orthorhombic AgSnTlS₃ [Cmcm] / MS-B86bl / calculated smallest direct gap 0.802 eV
rhombohedral CsLaIn₂Cl₆ [R3] / HSE06 / calculated bandgap 4.4 eV
orthorhombic Ag₉Pt [Pmmm] / LDA (remark: doubtful: it includes the strain energy of another functional's geometry) / ΔHf 0.0 eV atom⁻¹
monoclinic MgZn₃W₄O₁₆ [C2] / r2SCAN / V/N 11 Å³/atom
rhombohedral Ge₅SSe₃Te [R3m] / r2SCAN / V/N 24 Å³/atom
Li3In2 [R-3m], +0.5% biaxial strain in the (0001) plane / PBEsol / DOS near EF (about ±0.2 eV) 0.210 states/eV per atom / energy difference ΔE with respect to the unstrained lattice 0.140 meV atom⁻¹ / average in-plane normal stress (+ tensile, − compressive) 0.509 GPa
cubic VSn [P2₁3], at the lattice parameters of VGe / LDA / DOS near EF (about ±0.2 eV) 0.525 states/eV per atom
orthorhombic Y₃GaSe₂ [Immm] / vdW-DF-C09 / DOS near EF (about ±0.2 eV) 0.235 states/eV per atom